First-principles data

AlFeLa2O6 in #123 / SevenNet-0 (machine-learned potential) / lowest optical phonon at the zone centre (negative if imaginary): 37.45 cm⁻¹
rhombohedral tetraaluminium tricarbide, (0001) plane strained biaxially by -1.6% / PBE / lattice constant a: 3.300 Å / lattice constant c: 25.24 Å / density: 3.012 g/cm³ / mean distance to the nearest neighbour: 1.963 Å / shortest distance from C to its first shell of neighbours: 1.928 Å / longest distance from C to its first shell of neighbours: 2.202 Å [expt.: unstrained Al4C3 (D7_1, R-3m): a = 3.338, c = 25.117 Å; unstrained Al4C3 (R-3m): density 2.99 g/cm³ (specific gravity)]
elemental phosphorus, freestanding sheet / LDA / calculated band gap: 0.64 eV
ordered Hf0.5Ti0.5WSi2 in #6 / r2SCAN / density: 9.875 g/cm³ / mean distance to the nearest neighbour: 2.507 Å / lattice constant a: 4.886 Å / lattice constant b: 3.948 Å / lattice constant c: 6.158 Å / β of the conventional cell: 90.75 °